compound, functional, remark, result
a-InSnTe (atomic ratio In:Sn:Te = 18:14:68), r2SCAN with HSE06's shift, "a learned potential made the glass; this method failed a lab check: Tauc gap, between like materials", computed optical band gap (Tauc) 0.566 eV
amorphous As33Ga12Se55, r²SCAN, a learned potential made the glass, static k value 14.6
a-Ta21.7Ga7.3Ba2.9O68.1, r2SCAN+rVV10, a learned potential made the glass, density 6.853 g/cm³; Young's modulus E 79.8 GPa; average coordination number of the cations 5.62; mean bond length ⟨d⟩ 2.066 Å; ΔE_form -2.87 eV per atom
amorphous Ga70Si30 oxide, r2SCAN with HSE06's shift, a learned potential made the glass, refractive index at 633 nm 1.725